According to HSE12s, Mg7Zn (#187) (ε_[1-100] = +1%, uniaxial) has a calculated energy gap of 0.00 eV.

According to r2SCAN, CsTlPdSe2 (#44) (remark: doubtful) has a hole effective mass m_h* harmonically averaged over directions of 1.121 m_e.

At the HSE06+D3(BJ) level, A7 P (R-3m) (-2% biaxial strain in the (0001) plane) shows a calculated energy gap of 0.00 eV. In experiments on unstrained P (A17, Cmce), the band gap is 0.3 eV.

According to PBEsol, La2Pt2CuAuZn4 (#115) has an electronic density of states near the Fermi level (within about 0.2 eV) of 0.540 states/eV per atom.

At the PBEsol level, Ca5MgTe5S (Cm) (remark: doubtful) shows a CBM effective mass of 0.36 m_e.

According to PBEsol, FrKNaSb (#164) has a Voigt–Reuss–Hill shear modulus of 7.46 GPa, a Young's modulus (Voigt–Reuss–Hill average) of 18.40 GPa, a C11 of 27.71 GPa, a C12 of 8.71 GPa and a C13 of 7.69 GPa.

At the rVV10 level, vanadium(III) chloride (#12) shows an electronic density of states near the Fermi level (within about 0.2 eV) of 0.846 states/eV per atom, a spin polarization near the Fermi level of 100 % and a largest atomic spin magnetic moment of 1.780 μB.

According to HSE06, NbSn3S5Se3 (#8) has a calculated energy gap of 0.00 eV.